triclinic Cu2FeCl6 (space group #2) / r2SCAN+U+rVV10 / hole mass (at 3° from a): 1.8 m_e / hole mass (at 18° from the normal to the ac plane): 30 m_e / hole mass (at 19° from the normal to the ab plane): 50 m_e
GaOF (space group Pmmn) / r2SCAN+rVV10 / hole mass (along a): 0.65 m_e / hole mass (along b): 2.8 m_e
triclinic Lu3CuO6 (space group #2) / r²SCAN / hole mass (at 3° from b): 0.57 m_e / hole mass (at 5° from a): 5.4 m_e
triclinic CaV2O4 (space group #1) / r2SCAN+U / hole mass (at 9° from b): 5.2 m_e / hole mass (at 9° from the normal to the bc plane): 8.0 m_e
tetragonal NaZnP (space group #129) / r²SCAN / hole mass (in the ab plane): 0.32 m_e / hole mass (along c): 2.8 m_e
triclinic C15H15N3O5S (space group #2) / r2SCAN+rVV10 / hole mass (along a): 8.0 m_e
monoclinic LuCrO4Cl (space group #12) / r²SCAN / hole mass (along c): 0.48 m_e
monoclinic GaAl2(PO4)3 (space group #5) / r²SCAN / hole mass (at 8° from the normal to the ab plane): 4.9 m_e / hole mass (at 8° from a): 19 m_e / hole mass (along b): 25 m_e
monoclinic Ca2BiCrO6 (space group #11) / r2SCAN+U / hole mass (at 8° from c): 4.7 m_e / hole mass (at 8° from the normal to the bc plane): 17 m_e / hole mass (along b): 25 m_e
orthorhombic Ag3PTe4 (space group #31) / r2SCAN+rVV10 / hole mass (along a): 0.13 m_e / hole mass (along b): 0.91 m_e / hole mass (along c): 1.3 m_e
Pb2HgNpO8 (space group Cmmm) / r²SCAN / hole mass (along a): 7.4 m_e / hole mass (along c): 17 m_e / hole mass (along b): 37 m_e
triclinic Ra2Po3 (space group #2) / r2SCAN+rVV10 / hole mass (at 24° from [1−11]): 0.44 m_e / hole mass (at 20° from b): 0.67 m_e / hole mass (at 17° from [1−1−1]): 0.85 m_e